Relaxed structures from a DFT study of C on Si's site next to C on Si's site in SiC (P63mc)

They can include metastable forms and reference structures, such as a clean host or a free molecule. Learned potentials proposed many of the starting structures, and made any amorphous part.

A periodic cell (C202Si198), relaxed in r2SCAN:
400
Lattice="15.3893 0 0 -7.6947 13.3275 0 0 0 20.1545" pbc="T T T"
Si 9.232 0 0
Si 12.313 -0.001 -0.001
Si -1.537 2.665 -0.001
Si 1.539 2.664 -0.001
Si 4.615 2.665 -0.001
Si 7.693 2.665 -0.001
Si 10.772 2.666 0
Si -3.078 5.333 0
Si 0 5.331 0.002
Si 3.078 5.33 0.003
Si 6.155 5.332 0.001
Si 9.233 5.333 -0.001
Si -1.54 7.998 0.001
Si 1.539 7.997 0.003
Si 4.618 7.997 0.003
Si 7.695 7.998 -0.001
Si -0.002 10.662 0.001
Si 3.079 10.662 0.002
Si 6.157 10.663 0
C 0 0 1.889
C 3.078 0 1.888
C 6.154 0 1.889
C 9.232 0 1.891
C 12.313 -0.001 1.892
C -1.538 2.664 1.892
C 1.539 2.663 1.892
C 4.616 2.664 1.891
C 7.693 2.665 1.89
C 10.772 2.666 1.89
C -3.078 5.332 1.891
C 0 5.33 1.893
C 3.078 5.329 1.895
C 6.155 5.331 1.893
C 9.233 5.333 1.89
C -4.617 7.998 1.889
C -1.541 7.998 1.894
C 1.539 7.997 1.894
C 4.618 7.997 1.895
C 7.695 7.998 1.891
C -6.155 10.663 1.888
C -3.079 10.663 1.888
C -0.002 10.663 1.894
C 3.079 10.662 1.893
C 6.157 10.663 1.892
Si 0.001 1.774 2.526
Si 3.078 1.776 2.523
Si 6.154 1.776 2.523
Si 9.233 1.777 2.521
Si 12.312 1.777 2.522
Si -1.54 4.442 2.523
Si 1.539 4.439 2.526
Si 4.617 4.44 2.526
Si 7.695 4.443 2.522
Si 10.772 4.443 2.521
Si -3.08 7.11 2.525
Si -0.001 7.108 2.524
Si 3.079 7.108 2.525
Si 6.158 7.109 2.526
Si 9.234 7.11 2.523
Si -4.616 9.775 2.521
Si -1.543 9.776 2.527
Si 1.538 9.775 2.524
Si 4.619 9.775 2.526
Si 7.696 9.774 2.523
Si -6.157 12.44 2.519
Si -3.079 12.438 2.521
Si -0.003 12.44 2.525
Si 3.078 12.44 2.523
Si 6.159 12.44 2.526
C 0.001 1.772 4.427
C 3.078 1.772 4.422
C 6.154 1.775 4.421
C 9.233 1.777 4.417
C 12.312 1.777 4.418
C -1.54 4.442 4.42
C 1.539 4.436 4.426
C 4.618 4.437 4.427
C 7.695 4.442 4.418
C 10.772 4.443 4.417
C -3.082 7.111 4.424
C -0.002 7.108 4.422
C 3.08 7.107 4.421
C 6.161 7.11 4.427
C 9.234 7.11 4.421
C -4.617 9.776 4.419
C -1.546 9.778 4.428
C 1.538 9.775 4.422
C 4.623 9.777 4.426
C 7.699 9.776 4.422
C -6.156 12.439 4.414
C -3.08 12.438 4.419
C -0.004 12.441 4.424
C 3.078 12.441 4.42
C 6.161 12.441 4.427
Si 9.232 0.001 5.043
Si 12.313 0.001 5.044
Si -1.539 2.663 5.045
Si 7.694 2.665 5.041
Si 10.772 2.666 5.04
Si 0 5.328 5.045
Si 3.079 5.328 5.045
Si 6.158 5.33 5.047
Si 9.234 5.332 5.041
Si 12.309 5.332 5.043
Si -1.542 7.998 5.046
Si 1.539 7.997 5.043
Si 4.62 7.997 5.045
Si -6.151 10.667 5.04
Si -0.003 10.664 5.046
Si 3.08 10.664 5.045
Si -4.619 13.322 5.04
Si 6.148 0.001 5.051
Si 1.541 2.656 5.054
Si 4.615 2.656 5.054
Si -4.622 8.002 5.051
Si 7.702 8.002 5.054
Si -3.088 10.668 5.058
Si 6.165 10.666 5.054
Si -7.687 13.323 5.06
C 6.14 0.001 6.947
C 9.229 0.002 6.934
C 12.317 0.001 6.934
C -1.537 2.66 6.934
C 7.693 2.664 6.93
C 10.772 2.666 6.93
C 0 5.325 6.935
C 3.079 5.327 6.934
C 6.159 5.329 6.938
C 9.234 5.333 6.93
C 12.308 5.334 6.934
C -4.625 8.01 6.947
C -1.543 7.999 6.936
C 1.539 7.996 6.933
C 4.621 7.997 6.934
C -6.146 10.674 6.923
C -0.004 10.664 6.936
C 3.083 10.665 6.935
C -4.622 13.313 6.923
C 1.544 2.648 6.952
C 4.612 2.646 6.952
C 7.709 8.011 6.952
C -3.099 10.674 6.96
C 6.173 10.667 6.952
C -7.677 13.317 6.966
Si 1.574 0.864 7.602
Si 4.575 0.856 7.595
Si 7.682 0.888 7.563
Si 10.773 0.889 7.561
Si 13.864 0.881 7.566
Si 0.005 3.543 7.564
Si 3.078 3.55 7.569
Si 6.151 3.544 7.564
Si 9.232 3.555 7.56
Si 12.312 3.553 7.561
Si -1.54 6.219 7.562
Si 1.54 6.217 7.562
Si 4.619 6.219 7.563
Si 7.701 6.228 7.564
Si 10.767 6.231 7.563
Si -3.083 8.894 7.57
Si -0.001 8.886 7.562
Si 3.08 8.886 7.562
Si 6.159 8.887 7.569
Si 9.241 8.937 7.595
Si 7.734 11.532 7.602
Si -4.652 11.571 7.615
Si -1.549 11.55 7.57
Si 1.539 11.552 7.562
Si 4.629 11.552 7.564
C 1.706 0.784 9.535
C 4.427 0.754 9.522
C 7.653 0.883 9.457
C 10.775 0.886 9.457
C 13.903 0.858 9.458
C 0.021 3.52 9.458
C 6.135 3.525 9.458
C 3.077 3.554 9.461
C 9.229 3.557 9.456
C 12.315 3.553 9.457
C -1.538 6.219 9.457
C 1.54 6.217 9.457
C 4.618 6.219 9.457
C 7.71 6.252 9.458
C 10.756 6.258 9.457
C -3.085 8.912 9.461
C 0 8.885 9.457
C 3.081 8.885 9.457
C 6.156 8.886 9.461
C 9.255 9.117 9.522
C -1.566 11.544 9.461
C 4.657 11.55 9.458
C 7.869 11.458 9.535
C 1.54 11.55 9.457
C -4.764 11.636 9.572
Si 9.219 -0.001 10.078
Si -1.525 2.65 10.079
Si 1.574 2.624 10.089
Si 4.574 2.614 10.085
Si 7.685 2.661 10.079
Si 10.772 2.666 10.078
Si -3.084 5.344 10.078
Si 0.007 5.317 10.078
Si 3.08 5.329 10.08
Si 6.155 5.332 10.078
Si 9.233 5.342 10.079
Si -1.543 8.006 10.079
Si 1.539 7.996 10.079
Si 4.62 7.996 10.08
Si -4.629 8.06 10.086
Si 7.718 8.06 10.085
C -6.151 10.726 10.104
Si -3.133 10.694 10.092
Si -0.01 10.661 10.079
Si 3.093 10.663 10.078
Si 6.209 10.652 10.089
Si -7.614 13.281 10.096
C -4.67 13.292 10.104
Si -1.6 13.307 10.086
Si 4.637 13.323 10.079
C -6.158 10.674 11.76
C -4.628 13.324 11.76
C 9.23 0.001 11.966
C 12.312 0.001 11.966
C 15.385 0.003 11.967
C -1.54 2.664 11.966
C 1.537 2.667 11.967
C 4.614 2.662 11.964
C 7.693 2.665 11.966
C 10.771 2.666 11.967
C -3.081 5.334 11.966
C 0 5.329 11.966
C 3.078 5.331 11.967
C 6.156 5.331 11.965
C 9.233 5.333 11.966
C -4.617 8 11.965
C -1.539 7.998 11.966
C 1.539 7.996 11.967
C 4.617 7.997 11.967
C 7.696 8 11.964
C -3.076 10.661 11.964
C -0.001 10.662 11.966
C 3.08 10.663 11.966
C 6.154 10.663 11.967
C -1.542 13.326 11.965
Si 3.073 1.756 12.544
Si -4.634 9.788 12.54
Si 7.711 9.788 12.544
Si -6.145 12.433 12.501
Si -3.098 12.447 12.54
Si 0 1.777 12.593
Si 6.153 1.775 12.592
Si 9.232 1.778 12.597
Si 12.31 1.778 12.596
Si -1.541 4.443 12.594
Si 1.54 4.442 12.596
Si 4.615 4.44 12.592
Si 7.695 4.443 12.596
Si 10.771 4.444 12.597
Si -3.079 7.112 12.594
Si 0 7.108 12.595
Si 3.078 7.108 12.598
Si 6.157 7.11 12.592
Si 9.234 7.111 12.592
Si -1.54 9.774 12.593
Si 1.539 9.774 12.595
Si 4.618 9.773 12.596
Si -0.004 12.438 12.594
Si 3.077 12.441 12.594
Si 6.156 12.439 12.593
C -6.144 12.432 14.427
C -0.002 1.777 14.485
C 3.076 1.759 14.456
C 6.156 1.778 14.485
C 9.233 1.777 14.492
C 12.31 1.778 14.492
C -1.54 4.443 14.49
C 1.54 4.441 14.49
C 4.616 4.441 14.488
C 7.694 4.443 14.491
C 10.772 4.443 14.492
C -3.079 7.111 14.489
C -0.001 7.108 14.491
C 3.078 7.108 14.493
C 6.157 7.11 14.488
C 9.233 7.107 14.485
C -4.632 9.781 14.451
C -1.542 9.775 14.487
C 1.539 9.774 14.491
C 4.618 9.774 14.49
C 7.709 9.785 14.456
C -3.092 12.448 14.451
C -0.003 12.439 14.489
C 3.077 12.44 14.49
C 6.155 12.44 14.485
Si 6.148 0 15.098
Si 9.231 0 15.114
Si 12.311 0 15.113
Si -1.539 2.666 15.113
Si 1.541 2.66 15.1
Si 4.612 2.659 15.099
Si 7.693 2.666 15.113
Si 10.772 2.666 15.115
Si -3.079 5.333 15.114
Si 0 5.331 15.114
Si 3.078 5.33 15.114
Si 6.155 5.332 15.112
Si 9.233 5.332 15.113
Si -4.621 8.003 15.098
Si -1.54 7.998 15.113
Si 1.539 7.997 15.115
Si 4.618 7.997 15.114
Si 7.698 8.004 15.099
Si -6.153 10.669 15.09
Si -3.088 10.668 15.085
Si -0.002 10.663 15.113
Si 3.078 10.662 15.114
Si 6.162 10.663 15.1
Si -7.687 13.323 15.088
Si -4.621 13.322 15.09
C 9.232 -0.001 17.004
C 12.312 -0.001 17.002
C -1.538 2.666 17.002
C 1.542 2.663 16.994
C 4.612 2.663 16.993
C 7.693 2.665 17.003
C 10.772 2.666 17.005
C -3.078 5.332 17.004
C 0 5.331 17.004
C 3.078 5.331 17.004
C 6.154 5.332 17.002
C 9.233 5.333 17.003
C -4.618 8.002 16.992
C -1.539 7.998 17.003
C 1.539 7.997 17.005
C 4.617 7.997 17.004
C 7.694 8.002 16.993
C -6.156 10.666 16.986
C -3.082 10.665 16.984
C -0.001 10.662 17.003
C 3.078 10.662 17.004
C 6.159 10.661 16.994
C -7.689 13.324 16.986
C -4.621 13.326 16.986
C -1.544 13.326 16.992
Si 1.539 0.887 17.625
Si 4.613 0.887 17.624
Si 7.691 0.887 17.63
Si 10.772 0.888 17.635
Si 13.854 0.887 17.627
Si 0.002 3.553 17.631
Si 3.077 3.553 17.631
Si 6.152 3.553 17.63
Si 9.232 3.555 17.635
Si 12.312 3.555 17.635
Si -1.539 6.221 17.635
Si 1.539 6.22 17.636
Si 4.616 6.22 17.636
Si 7.694 6.223 17.63
Si 10.772 6.223 17.63
Si -3.079 8.889 17.626
Si -0.001 8.886 17.635
Si 3.078 8.885 17.636
Si 6.156 8.886 17.631
Si 9.233 8.889 17.624
Si -1.543 11.55 17.626
Si 4.619 11.549 17.631
Si -4.618 11.552 17.623
Si 1.538 11.55 17.635
Si 7.696 11.551 17.625
C 1.539 0.888 19.525
C 4.615 0.888 19.524
C 7.692 0.888 19.528
C 10.772 0.888 19.532
C 13.852 0.888 19.526
C 0.001 3.554 19.529
C 3.077 3.553 19.529
C 6.153 3.554 19.529
C 9.233 3.555 19.531
C 12.312 3.554 19.532
C -1.539 6.22 19.532
C 1.539 6.22 19.533
C 4.616 6.22 19.533
C 7.693 6.222 19.529
C 10.772 6.222 19.528
C -3.079 8.887 19.525
C 0 8.885 19.533
C 3.078 8.885 19.533
C 6.156 8.886 19.529
C 9.233 8.887 19.524
C 1.538 11.55 19.532
C 4.618 11.55 19.529
C -4.617 11.551 19.523
C -1.541 11.55 19.525
C 7.695 11.551 19.525
Si 0.001 0 20.151
Si 3.077 0 20.15
Si 6.153 -0.001 20.151
Si -4.617 7.999 20.151
Si -6.156 10.663 20.15
Si -3.079 10.663 20.151
